[DFT (r2SCAN)] orthorhombic As3P (Pmm2, orthorhombic): plasma frequency = 2.33 eV, rms Fermi velocity = 8.05 ×10⁵ m/s, resistivity times mean free path = 79.8 ×10⁻¹⁶ Ω m², lowest plasma frequency = 1.51 eV, highest plasma frequency = 3.38 eV, resistivity times mean free path along best axis = 43.1 ×10⁻¹⁶ Ω m²
[DFT (r2SCAN)] orthorhombic YFeAl3 (Pnma, orthorhombic): plasma frequency = 2.57 eV, rms Fermi velocity = 3.49 ×10⁵ m/s, resistivity times mean free path = 27.4 ×10⁻¹⁶ Ω m², lowest plasma frequency = 1.76 eV, highest plasma frequency = 3.53 eV, resistivity times mean free path along best axis = 15.1 ×10⁻¹⁶ Ω m²
[DFT (r2SCAN)] monoclinic Ba2AgZn6Al (C2/m, monoclinic): plasma frequency = 3.15 eV, rms Fermi velocity = 4.45 ×10⁵ m/s, resistivity times mean free path = 23.8 ×10⁻¹⁶ Ω m², lowest plasma frequency = 2.40 eV, highest plasma frequency = 3.47 eV, resistivity times mean free path along best axis = 19.9 ×10⁻¹⁶ Ω m²
[DFT (r2SCAN)] TiAu3Zn2 (P4/mmm): plasma frequency = 5.98 eV, rms Fermi velocity = 7.11 ×10⁵ m/s, resistivity times mean free path = 10.3 ×10⁻¹⁶ Ω m², lowest plasma frequency = 4.92 eV, highest plasma frequency = 6.45 eV, resistivity times mean free path along best axis = 8.98 ×10⁻¹⁶ Ω m²